Computed values

HfTaNi6 (P-6m2) | r2SCAN | volume 12.3 Å³ per atom
K₄AuICl₂ (P2/m, monoclinic) | r2SCAN | highest Γ-point phonon frequency of the simulation cell 151.3 cm^-1
YGaAl3N5 (Imm2) | PBE0 | calculated bandgap 3.94 eV
CuSc₂O (R3m, rhombohedral), -3% equibiaxial strain in (0001) | r2SCAN | lattice constant a 3.072 angstrom | unit cell dimension c 20.56 angstrom | density 5.024 g/cm3 | ⟨d_NN⟩ 2.346 angstrom | shortest Sc nearest-neighbour distance 2.203 angstrom | first-shell Sc bond distance (max.) 2.269 angstrom